Computed values

orthorhombic K₇NaSc₈Cl₁₆F₁₆ in #42 by r²SCAN → ρ_calc 2.39 g/cm³, energy relative to the most stable decomposition products 11 meV per atom, atomisation energy per atom 4.74 eV per atom
LiY2Ru in Amm2 by r2SCAN+rVV10 → volume per atom 21.7 Å³ per atom
rhombohedral La₃GaO₆ (lanthanum gallium oxide) in #148 by HSE → volume per atom 14.7 Å³ per atom
ilmenite-type zinc metastannate in #148 by r2SCAN+rVV10 → volume per atom 11.3 Å³ per atom